Computed values

Task: estimate the HSE06 hybrid DFT result for Cu$_2$ZnGa$_2$S$_5$ (#8).
Answer: theoretical bandgap 1.72 eV

Task: estimate the GGA-PBEsol result for a La atom occupying a Gd lattice site in GdH$_2$O$_2$Cl (#11) (1 out of 4).
Answer: a-axis lattice constant 6.168 Å, b-axis lattice constant 3.763 Å, lattice parameter c 6.645 Å, average distance from the impurity site to the 6 nearest atoms 2.486 Å and per-atom volume change ΔV/V$_0$ 2.352 %

Task: estimate the r2SCAN+D3(BJ) result for a two-dimensional (2D) nanosheet of 4Hb-TaS$_2$ (3 monolayers).
Answer: average nearest-neighbour interatomic distance 2.464 Å, out-of-plane distance between the outermost atoms 14.92 Å and avg. interlayer spacing 5.937 Å

Task: estimate the r2SCAN meta-GGA result for a (11$\bar{2}$0)-oriented surface of AgCu$_4$Al$_3$ (#156) (thickness t = 6.8 Å).
Answer: average nearest-neighbour interatomic distance 2.493 Å, film thickness (nucleus to nucleus) 5.859 Å and minimum interatomic distance 2.344 Å